With PBEsol, we obtain for O atom adsorption on the (111) surface of Ir in Fm-3m, No. 225 (unreconstructed, with the B step (close-packed, with a triangular microfacet), on the vicinal (332) surface with terraces 12.5 Å wide, one O per 8.1 Å of step, with O at the step, in an fcc hollow, bonded to 2 Ir of the terrace and 1 Ir of the step's foot) (remark: not checked against measurements; on a coarse k-mesh; may be a saddle) an energy above its best site at the step of 1.20 eV. With PBEsol, we obtain for O atom adsorption on the (100) surface of NTi in Fm-3m, No. 225 (unreconstructed, with the step along [010], on the vicinal (501) surface with terraces 10.5 Å wide, one O per 8.4 Å of step, with O at the step, bonded to 1 N of the terrace, 1 Ti of the step's foot and 1 Ti of the terrace) (remark: not checked against measurements; on a coarse k-mesh; may be a saddle) an energy above its best site at the step of 3.24 eV.